Computed values

Formula	Symmetry	Case	Functional	Remark	Result
a-In-Zn-O (cation ratio In:Zn = 5:1)	-	O atom (bonded to 2 In and 2 Zn; 3.75 Å from the defect) at an O vacancy holding one H (charge +1; as H on metal; the missing O was bonded to 3 In and 1 Zn; nearest metals In at 1.8 Å, In at 2.0 Å, Zn at 2.2 Å, In at 2.4 Å and In at 3.4 Å)	r²SCAN	not checked against measurements; a learned potential made the glass; includes a lasting rearrangement of the glass; without the cell's charged background, about 0.2 eV higher per unit of positive charge; with the core hole its sign may differ	ΔE<sub>B</sub>(O 1s, initial state) with respect to the pristine-film O average 0.52 eV; ΔE<sub>B</sub>(O 1s, initial state) with respect to the same site in the defect-free cell 0.02 eV
the reaction N2H4* → 2 NH2* on Rh(211) precovered with 1.7 (MeCp) per nm²	-	1.78 nm² cell	harmonic transition-state theory on RPBE//rev-vdW-DF2	the layer has a lower arrangement that the search missed	log10 of the rate constant of the forward reaction in s⁻¹ at 200 °C 7.4; log10 of the rate constant of the forward reaction in s⁻¹ at 300 °C 8.4; log10 of the rate constant of the forward reaction in s⁻¹ at 400 °C 9.1; lg(k<sub>rev</sub>/s⁻¹) at 300 °C, site-normalised, unit coverages -12.1
ordered ZnSe<sub>0.25</sub>S<sub>0.75</sub>	P-43m	scandium-on-zinc substitution (Sc<sub>Zn</sub>), ordered alloy	r2SCAN with HSE06 band edges	a further charge may be stable; this method missed its lab check	max. stable charge state q 1 e; minimum stable charge q<sub>min</sub> 0.00 e
amorphous indium gallium zinc oxide with an atomic ratio of In:Ga:Zn = 1:3:2	-	O atom (neighbours Ga at 1.84 Å (which has 3 O), Ga at 1.89 Å (4 O), Zn at 2.01 Å (4 O); 1.87 Å from the defect) at an O vacancy with one H 3.8 Å away (charge -1; as H on metal; the missing O was bonded to 3 Ga; the metals nearest to the vacant site are Ga at 1.4 Å, In at 2.1 Å, Zn at 2.4 Å, Ga at 3.3 Å and Ga at 3.4 Å)	LAK on r2SCAN geometries	such values missed their lab check; a learned potential made the glass; metals trap two of the electrons, and in HSE06 such forms are almost never as stable as charge +1; the sign means little, as η is near 1	C_Q(¹⁷O) 3.95 MHz; electric-field-gradient (EFG) asymmetry η 0.95